Computed values

## hexagonal gallium nitride, point defect Ge_N, overall spin moment 2 μB when the defect charge is +3, 3 μB when it is +2
HSE06 + one-dimensional multiphonon theory results
remark: one charge is never the lowest (negative U); the same atoms are lower as another defect; the spin is unsure; a lower electronic state was found; the carrier changes its orbital on the way; one vibration describes it poorly; the repulsion is overstated; such values missed their lab check badly, and real capture can be far faster
direct non-radiative multiphonon capture cross-section for holes at room temperature, defect initially in charge state +2: 1.2e-23 cm²
direct non-radiative multiphonon capture cross-section for holes at 450 K, defect initially in charge state +2: 1.5e-21 cm²
direct multiphonon hole capture coefficient at room temperature for the defect in charge state +2: 1.2e-16 cm³/s
local Arrhenius activation energy of the cross-section for capturing a hole at charge +2, near 300 K: 0.36 eV

## diamond cubic Si (space group Fd-3m), S on Si's site next to interstitial Ni, net spin 0 μB at charge +2 and 1 μB at charge +1
DD-r2SCAN + one-dimensional multiphonon theory with HSE06 coupling results
remark: other routes probably dominate; such values missed their lab check badly, and real capture can be far faster
direct non-radiative multiphonon capture cross-section for holes at room temperature, defect initially in charge state +1: 1.9e-19 cm²

## beta-gallium oxide (space group C2/m, No. 12), point defect N_O, O site in a shell of 4 Ga, mean radius 2.01 Å, charge states 0 and -1 with net moments of 1 μB and 0 μB respectively, the 0 state being metastable
DD-r2SCAN + one-dimensional multiphonon theory with HSE06 coupling results
remark: such values missed their lab check badly, and real capture can be far faster
electron capture cross-section σn at room temperature via direct multiphonon emission, defect charge q = 0 before capture: 6.6e-19 cm²

## alpha-quartz silica, (P_Si–V_O) defect complex, total magnetization (μB): 1 for q = 0, 0 for q = -1, metastable minimum for q = -1
HSE06 + one-dimensional multiphonon theory results
remark: such values missed their lab check badly, and real capture can be far faster
electron capture cross-section σn at room temperature via direct multiphonon emission, defect charge q = 0 before capture: 2.8e-15 cm²
electron capture cross-section σn at 150 K via direct multiphonon emission, defect charge q = 0 before capture: 4.2e-15 cm²
electron capture cross-section σn at 450 K via direct multiphonon emission, defect charge q = 0 before capture: 2.2e-15 cm²
electron capture coefficient Cn at room temperature by direct multiphonon capture, initial charge state 0: 4.7e-08 cm³/s
local Arrhenius activation energy of the electron-capture cross-section σn at about 300 K, trap charge 0 before capture: -0.02 eV

## HZO (space group Pc, No. 7), point defect H_i, overall spin moment 0 μB when the defect charge is +1, 1 μB when it is 0
DD-r2SCAN + one-dimensional multiphonon theory with HSE06 coupling results
remark: one charge is never the lowest (negative U); from an extrapolated curve; near or past the s-wave limit, so it only shows fast capture; such values missed their lab check badly, and real capture can be far faster
electron capture cross-section σn at room temperature via direct multiphonon emission, defect charge q = +1 before capture: 1.5e-13 cm²

## 4H-silicon carbide, point defect Ag_i, total magnetization (μB): 1 for q = 0, 0 for q = -1, metastable minimum for q = 0
HISS + one-dimensional multiphonon theory with HSE06 coupling results
remark: one charge is never the lowest (negative U); such values missed their lab check badly, and real capture can be far faster
electron capture cross-section σn at room temperature via direct multiphonon emission, defect charge q = 0 before capture: 2.7e-17 cm²

## monoclinic zirconia (space group P21/c, No. 14), point defect Ru_Zr, overall spin moment 1 μB when the defect charge is -1, 0 μB when it is -2
HSE06 + one-dimensional multiphonon theory results
remark: depends on where the coupling is taken; such values missed their lab check badly, and real capture can be far faster
electron capture cross-section σn at room temperature via direct multiphonon emission, defect charge q = -1 before capture: 1.4e-20 cm²
electron capture cross-section σn at 150 K via direct multiphonon emission, defect charge q = -1 before capture: 3e-21 cm²
electron capture cross-section σn at 450 K via direct multiphonon emission, defect charge q = -1 before capture: 3e-20 cm²
electron capture coefficient Cn at room temperature by direct multiphonon capture, initial charge state -1: 9.2e-14 cm³/s
local Arrhenius activation energy of the electron-capture cross-section σn at about 300 K, trap charge -1 before capture: 0.05 eV

## IGZO (space group P2/m, No. 10), (V_Ga–V_O) defect complex, no cation disorder, O site with first shell of 2 Ga + 2 Zn at mean distance 1.99 Å, net spin moment 1 μB in charge state 0 and 0 μB in charge state -1
HISS + one-dimensional multiphonon theory with HSE06 coupling results
remark: from an extrapolated curve; near or past the s-wave limit, so it only shows fast capture; depends on where the coupling is taken; such values missed their lab check badly, and real capture can be far faster
direct non-radiative multiphonon capture cross-section for holes at room temperature, defect initially in charge state -1: 4e-14 cm²

## beta-Si3N4 (space group P63/m), P on Si's site next to interstitial H, net spin 0 μB at charge +2 and 1 μB at charge +1, in a metastable form at charge +2
HSE06 + one-dimensional multiphonon theory results
remark: a lower electronic state was found; it has rearranged away from the named sites; one charge is never the lowest (negative U); the pair isn't bound at some charges; the carrier changes its orbital on the way; one vibration describes it poorly; such values missed their lab check badly, and real capture can be far faster
direct non-radiative multiphonon capture cross-section for holes at room temperature, defect initially in charge state +1: 1.8e-21 cm²
direct non-radiative multiphonon capture cross-section for holes at 150 K, defect initially in charge state +1: 4.6e-23 cm²
direct non-radiative multiphonon capture cross-section for holes at 450 K, defect initially in charge state +1: 1.9e-20 cm²
direct multiphonon hole capture coefficient at room temperature for the defect in charge state +1: 2.1e-14 cm³/s
local Arrhenius activation energy of the cross-section for capturing a hole at charge +1, near 300 K: 0.15 eV

## monoclinic hafnium oxide, point defect Te_O, O site in a shell of 4 Hf, mean radius 2.20 Å, charge states +3 and +2 with net moments of 1 μB and 0 μB respectively, the +2 state being metastable
r2SCAN + one-dimensional multiphonon theory with HSE06 coupling results
remark: it has rearranged away from the named sites; one charge is never the lowest (negative U); the host also self-traps holes; the repulsion is overstated; such values missed their lab check badly, and real capture can be far faster
direct non-radiative multiphonon capture cross-section for holes at room temperature, defect initially in charge state +2: 2.6e-22 cm²

## alpha-Al2O3 (space group R-3c), Ru on Al's site, net spin 3 μB at charge +2 and 2 μB at charge +1
r2SCAN + one-dimensional multiphonon theory with HSE06 coupling results
remark: depends on where the coupling is taken; such values missed their lab check badly, and real capture can be far faster
direct non-radiative multiphonon capture cross-section for holes at room temperature, defect initially in charge state +1: 1.1e-19 cm²

## zinc blende SiGe, point defect Rh_Si, chemically ordered alloy, total spin moment of 1 μ_B in the 0 charge state and 0 μ_B in the -1 charge state
r2SCAN + one-dimensional multiphonon theory with HSE06 coupling results
remark: the same atoms are lower as another defect; the carrier changes its orbital on the way; a real capture probably passes through an excited state; from an extrapolated curve; other routes probably dominate; such values missed their lab check badly, and real capture can be far faster
direct non-radiative multiphonon capture cross-section for holes at room temperature, defect initially in charge state -1: 4.4e-19 cm²

## wurtzite aluminum nitride, point defect Ru_Al, overall spin moment 0 μB when the defect charge is +1, 1 μB when it is 0
r2SCAN + one-dimensional multiphonon theory with HSE06 coupling results
remark: from an extrapolated curve; other routes probably dominate; such values missed their lab check badly, and real capture can be far faster
electron capture cross-section σn at room temperature via direct multiphonon emission, defect charge q = +1 before capture: 8.8e-22 cm²

## disilicon dinitride oxide (space group Cmc21, No. 36), point defect V_N, overall spin moment 1 μB when the defect charge is 0, 0 μB when it is -1
r2SCAN + one-dimensional multiphonon theory with HSE06 coupling results
remark: the same atoms are lower as another defect; such values missed their lab check badly, and real capture can be far faster
electron capture cross-section σn at room temperature via direct multiphonon emission, defect charge q = 0 before capture: 2.6e-18 cm²

## A-lanthanum oxide, point defect Al_La, overall spin moment 1 μB when the defect charge is +1, 0 μB when it is 0
DD-r2SCAN + one-dimensional multiphonon theory with HSE06 coupling results
remark: the host also self-traps holes; from an extrapolated curve; such values missed their lab check badly, and real capture can be far faster
direct non-radiative multiphonon capture cross-section for holes at room temperature, defect initially in charge state 0: 6.6e-15 cm²

## α-germanium, point defect Pt_Ge, overall spin moment 0 μB when the defect charge is 0, 1 μB when it is -1
DD-r2SCAN + one-dimensional multiphonon theory with HSE06 coupling results
remark: the spin is unsure; the carrier changes its orbital on the way; from an extrapolated curve; such values missed their lab check badly, and real capture can be far faster
electron capture cross-section σn at room temperature via direct multiphonon emission, defect charge q = 0 before capture: 6.5e-18 cm²